intermetallic CoOsIr (P3m1, no. 156) / GGA-PBEsol / volume: 13.0 Å³ per atom